DFT results

Zr2TaFe (110) (P4mm, tetragonal), 4.4 Å film by DFT (LDA) → density of states within about 0.2 eV of the Fermi level 1.277 states/eV per atom, largest spin moment on one atom 0.004 μB